Formula & Space group & Case & Functional & Remark & Result \\
\hline
AlH3 & R-3c & -1% uniaxial strain along [0001] & GGA-PBE & - & energy relative to the unstrained structure 0.317 meV/atom; uniaxial tensile stress (negative in compression) -1.031 GPa \\
GaInNAs & R3m & (11-20) in-plane biaxial strain of +2%, no out-of-plane cell relaxation & GGA-PBEsol & doubtful & energy relative to the unstrained structure 7.085 meV/atom \\
ordered BaZr$_{0.5}$Ti$_{0.5}$O$_{3}$ & Fm-3m & +1% axial strain in the [001] direction & GGA-PBE & doubtful: it includes the strain energy of another functional's geometry & energy relative to the unstrained structure -1.215 meV/atom \\
Sn$_{2}$PbC$_{3}$ & P3m1 & ε = -3% along [0001], all other strain components zero & GGA-PBEsol & - & energy relative to the unstrained structure 13.58 meV/atom; uniaxial tensile stress (negative in compression) -8.505 GPa \\